Computed values

## Ni at the (112̄2)[11̄00] symmetric tilt boundary in hexagonal close-packed Ru, solute coverage of 1.06 nm⁻²
PBEsol results
remark: the same calculation in r2SCAN missed its lab check
solute segregation energy from its most stable site in bulk Ru to the most favourable segregation site (negative for exothermic segregation): -0.18 eV